Computed values

We ran PBE0-D3(BJ) on gaseous AlMe2(CF3) and found that its minimum Al-C distance from the central atom to a ligand is 1.941 Å, its longest Al-C bond length, centre to ligand is 2.036 Å, its q(Al) of the central atom, IAO is 1.13 e and its q(Al) of the central atom from Bader analysis is 2.30 e.